compound & symmetry & system & functional & shortest Au–Se bond length, q = -2 [Å] & displacement of Au from the lattice site in charge state -2 [Å] \\
\hline
2H-WSe2 & P63/mmc & Au on W's site & DD-RSH-CAM & 2.46 & 0.63 \\